Calculated properties

rhombohedral MnRuFeAl (R3m, no. 160), neutral Fe-on-Mn antisite, 32-atom host supercell by HSE06 hybrid DFT → DOS within ~0.4 eV of E_F 0.363 states/eV per atom, degree of spin polarisation around E_F -23.47 %, total magnetic moment per cell 16.94 μB, maximum spin magnetic moment on a single atom 3.908 μB